| Crystal | Symmetry | Case | Functional | Remark | (0/2+) charge transition level above the VBM [eV] | (0/2+) charge transition level below the CBM [eV] |
|---|---|---|---|---|---|---|
| ZnCdSe2 | P3m1 | V_{Se} center, site 1b at 1/3 2/3 0.85 | DD-RSH-CAM | further charges may be stable | 0.86 | 1.45 |